crystal	symmetry	case	method	remark	work function [eV]	measured
VMnAl$_{2}$ intermetallic	F-43m	(110) slab, slab thickness = 8.3 Å	DFT (r2SCAN)	doubtful	4.39	-
TaSn intermetallic	P2$_{1}$3	(001) slab, slab thickness = 5.4 Å	optB88-vdW	-	4.20	-
InSbTe$_{2}$	-	Se$_{\mathrm{Te}}$ defect (5-fold site) in a sheet, 1 in every 16 substituted	hybrid DFT (HSE06)	-	4.00	-
yttrium platinum zinc silicide (Y$_{3}$PtZn$_{3}$Si$_{2}$)	-	(10-10) film, ~12 Å thick, indexed on the ordered crystal's axes, outermost Y replaced by Lu	hybrid DFT (HSE06)	-	3.21	-
Ti$_{2}$NbMo$_{3}$ intermetallic	Amm2	(010) slab, slab thickness = 4.4 Å	r2SCAN+SOC	-	4.33	-
PtAg$_{2}$Cu$_{3}$ intermetallic	Pmmm	(110) slab, slab thickness = 8.8 Å	DFT (r2SCAN)	-	4.80	-
MgAg$_{4}$Al$_{2}$ intermetallic	R-3m	(0001) slab, slab thickness = 20.8 Å	DFT (r2SCAN)	-	3.89	-
WSTe	-	As$_{\mathrm{S}}$ defect in a sheet, 1 in every 12 substituted	hybrid DFT (HSE06)	doubtful	5.03	-
calcium carbide (CaC$_{6}$)	R-3m	(10-10) slab, slab thickness = 3.7 Å	DFT (r2SCAN)	-	4.60	-
Y$_{3}$PtIn$_{5}$ intermetallic	P-62m	(10-10) slab, slab thickness = 6.4 Å	DFT (LDA)	-	3.48	-
Mg3AuZn2	P4/mmm	(110) surface, 9.3 Å film	DFT (PBEsol)	doubtful: the cells may differ in a second way, such as a distortion that only some of them made, so their differences needn't come from the stated change	3.95	-
Ca$_{2}$Pd$_{3}$ intermetallic	P4/mbm	(100) slab, slab thickness = 14.0 Å	hybrid DFT (HSE06)	-	3.04	-
TaBSe	R-3m	sheet, 1L	rVV10	doubtful	4.81	-
Sc$_{3}$Cu intermetallic	Pnma	(100) slab, slab thickness = 9.2 Å	DFT (r2SCAN)	-	2.57	-
IrCo$_{2}$ intermetallic	P-6m2	(11-20) slab, slab thickness = 5.2 Å	DFT (r2SCAN)	not the ground state	4.88	-
Ir$_{2}$Rh intermetallic	P-3m1	(0001) slab, slab thickness = 6.6 Å	r2SCAN+SOC	-	5.43	-
HfTe	P-6m2	(11-20) surface, 9.2 Å film	TM	-	3.66	-
Sc2Mn2Ga2C	C2/m	(010) surface, 6.6 Å film	hybrid DFT (HSE06)	-	3.58	-
TaCu5	-	(101) film, about 10 Å thick ({301} on the underlying tetragonal axes)	hybrid DFT (HSE06)	-	4.37	-
MgYAuAg	-	(110) film, about 7 Å thick, with In for the outermost Ag	DFT (LDA)	-	3.71	-
Ta$_{8}$Sn intermetallic	I4/mmm	(110) slab, slab thickness = 13.9 Å	DFT (PBEsol)	-	4.92	-
VMnRuZn intermetallic	F-43m	(110) slab, slab thickness = 8.3 Å	BEEF-vdW	doubtful	4.77	-
Au$_{3}$In$_{2}$Bi$_{2}$ intermetallic	C2/m	(110) slab, slab thickness = 8.1 Å	hybrid DFT (HSE06)	doubtful: the cells may differ in a second way, such as a distortion that only some of them made, so their differences needn't come from the stated change	4.17	-
Rb(001) slab	I4/mmm	slab thickness = 10.7 Å	LDA+SOC	-	2.28	Rb (Im-3m): work function 2.2 eV (approximate)
Au$_{3}$AgSn$_{2}$ intermetallic	Cmcm	(100) slab, slab thickness = 12.0 Å	r2SCAN+SOC	-	4.31	-
yttrium niobium silicide (YNbSi)	I4/mmm	(100) slab, slab thickness = 7.9 Å	BEEF-vdW	-	3.71	-
perovskite LaNiO$_{3}$(11-20) slab	R-3c	slab thickness = 10.8 Å	DFT (r2SCAN)	-	5.50	-
BaMgZn2Ga2	P-3m1	(11-20) surface, 6.6 Å film	DFT (PBEsol)	-	3.51	-
Pt3In8Ga	Pm-3m	(111) surface, 7.4 Å film	r2SCAN+SOC	-	4.24	-
layered perovskite Sr$_{2}$RuO$_{4}$(001) slab	I4/mmm	slab thickness = 19.0 Å	vdW-DF-cx	-	2.21	-
Co2PdNi	P-6m2	(11-20) surface, 3.8 Å film	DFT (PBEsol)	-	4.65	-
Au$_{2}$GaSn$_{2}$ intermetallic	Cmc2$_{1}$	(110) slab, slab thickness = 8.1 Å	vdW-DF-cx	doubtful	4.12	-